Calculated properties

Within r2SCAN+rVV10, Ac₂NI₂Cl (Ibam) (T/K = 600) is found to have a lattice thermal conductivity κL in the a direction of 0.60 W/(m·K), a lattice contribution to the b-axis thermal conductivity of 0.39 W/(m·K) and a c-axis phonon thermal conductivity kph of 1.5 W/(m·K).
Within DFT (r2SCAN), LiGaRh4O8 (F-43m) (at 600 K) is found to have a phononic part of the thermal conductivity of 22 W/(m·K), a lattice thermal conductivity κl in the absence of isotopic disorder of 22 W/(m·K), a phonon thermal conductivity κph in grains of size 100 nm of 11 W/(m·K), a phonon thermal diffusivity of 6.3 mm²/s, an isochoric heat capacity Cv of 3.50 MJ/(m³ K) and an anharmonic phonon line width in % of frequency (heat-capacity-weighted average) of 1.6.
Na₄GeO₄ (P1̄) (T/K = 600) was studied in DFT (r2SCAN), where its phononic part of the thermal conductivity equals 2.0 W/(m·K), its lattice thermal conductivity κl in the absence of isotopic disorder equals 2.0 W/(m·K), its phonon thermal conductivity κph in grains of size 100 nm equals 1.8 W/(m·K), its phonon thermal diffusivity equals 0.68 mm²/s, its isochoric heat capacity Cv equals 2.91 MJ/(m³ K) and its anharmonic phonon line width in % of frequency (heat-capacity-weighted average) equals 7.0.
Within DFT (r2SCAN), perovskite YGaO₃ (Pnma) (T/K = 300) is found to have a lattice thermal conductivity κL in the a direction of 6.7 W/(m·K), a lattice contribution to the b-axis thermal conductivity of 7.5 W/(m·K) and a c-axis phonon thermal conductivity kph of 7.5 W/(m·K).
Within r2SCAN+rVV10, BaInP (Pnma) (T/K = 600) is found to have a lattice thermal conductivity κL in the a direction of 1.4 W/(m·K), a lattice contribution to the b-axis thermal conductivity of 1.9 W/(m·K) and a c-axis phonon thermal conductivity kph of 1.5 W/(m·K).
Th3P4-type Th₃Sb₄ (T/K = 300) was studied in r2SCAN+rVV10, where its phononic part of the thermal conductivity equals 3.2 W/(m·K), its lattice thermal conductivity κl in the absence of isotopic disorder equals 3.2 W/(m·K), its phonon thermal conductivity κph in grains of size 100 nm equals 2.2 W/(m·K), its phonon thermal diffusivity equals 2.3 mm²/s, its isochoric heat capacity Cv equals 1.35 MJ/(m³ K) and its anharmonic phonon line width in % of frequency (heat-capacity-weighted average) equals 0.61. Experimentally, it has a thermal conductivity of 7.48 W/(m K).
gamma-BiB₃O₆ (T/K = 300) was studied in DFT (r2SCAN), where its phononic part of the thermal conductivity equals 4.1 W/(m·K), its lattice thermal conductivity κl in the absence of isotopic disorder equals 4.1 W/(m·K), its phonon thermal conductivity κph in grains of size 100 nm equals 3.0 W/(m·K), its phonon thermal diffusivity equals 1.6 mm²/s, its isochoric heat capacity Cv equals 2.47 MJ/(m³ K) and its anharmonic phonon line width in % of frequency (heat-capacity-weighted average) equals 1.5.
ScSe₂ (C2/m) (T/K = 600) was studied in DFT (r2SCAN), where its phononic part of the thermal conductivity equals 2.4 W/(m·K), its lattice thermal conductivity κl in the absence of isotopic disorder equals 2.4 W/(m·K), its phonon thermal conductivity κph in grains of size 100 nm equals 1.9 W/(m·K), its phonon thermal diffusivity equals 1.4 mm²/s, its isochoric heat capacity Cv equals 1.76 MJ/(m³ K) and its anharmonic phonon line width in % of frequency (heat-capacity-weighted average) equals 4.1.